Computed values

formula	theory	remark	activation energy (E_a) relative to the adsorbed reactant state [eV]
RuH(PF2)(PF3)* → Ru(PF2)(PF3)* + H* on Ru(0001)	r2SCAN+rVV10//rev-vdW-DF2	the same calculation in rev-vdW-DF2 missed its lab check	0.22